(103) ScTiRu4AlSi surface [P4/mmm] by r²SCAN → γ_surf 2.45 J m⁻²
(130) beta-MoB surface by r²SCAN → γ_surf 2.77 J m⁻²
AgInSnSeS3 [Ima2], (010) surface by r²SCAN → γ_surf 0.42 J m⁻²
(111) P4S3I2 surface [Pnma] by r²SCAN+rVV10 → γ_surf 0.15 J m⁻²
(010) YCu surface [Cmcm] by r²SCAN → γ_surf 0.98 J m⁻²
(0001) V4Pt2C3 surface [P-3m1] by r²SCAN → γ_surf 1.30 J m⁻²
(011) K2CuVSe4 surface [Fddd] by r²SCAN+rVV10 (remark: perhaps lowered by a distortion) → γ_surf 0.20 J m⁻²
Y2ReIr3 [R-3m], (01-12) surface by r²SCAN → γ_surf 2.12 J m⁻²
(211) Ca3Ir4Ge13 surface [Pm-3n] by r²SCAN → γ_surf 1.12 J m⁻²
(010) Ti3Sb surface [Cmme] by r²SCAN → γ_surf 1.47 J m⁻²
(10-12) Hf3Mo2Si3 surface [P63/mcm] by r²SCAN → γ_surf 2.37 J m⁻²
(0001) La2Cu2Te surface [R-3m] by r²SCAN → γ_surf 0.80 J m⁻²